Computed values

- In-Ga-Zn oxide (amorphous, 2:3:1 metal atomic ratio), Ga atom (bonded to 5 O; 3.75 Å from the defect) at an O vacancy (charge +2; the missing O was bonded to 1 In and 2 Ga; nearest metals In at 2.0 Å, Ga at 2.3 Å, Ga at 2.5 Å, Ga at 3.5 Å and Ga at 3.7 Å): r2SCAN meta-GGA (remark: such values missed their lab check; a learned potential made the glass; includes a lasting rearrangement of the glass) quadrupole coupling C_Q of ⁷¹Ga 29.1 MHz, field-gradient asymmetry η 0.41
- w-ZnO with 2.08% Ce and 2.08% compensating vacancies on the cation sublattice, unstressed, disorder represented by a single Zn46CeO48 quasirandom cell: GGA-PBEsol (remark: not checked against measurements) longitudinal sound speed along c at open circuit 6.23 km/s
- dissociation of adsorbed CHCNH into adsorbed CHCN and H on the Co/Si-terminated CoSi2(110) surface: r2SCAN+rVV10//rev-vdW-DF2 (remark: the same calculation in rev-vdW-DF2 missed its lab check) activation barrier from the adsorbed reactant 0.93 eV
- reaction cyclo[C(CH3)(SiCl2)CHCHCHCH]* → (MeCp)* + SiCl2* on Sc/Si-terminated ScSi(010) (axes c < a < b): optB88-vdW//rev-vdW-DF2 (remark: not checked against measurements) reaction energy (each species adsorbed separately) -1.62 eV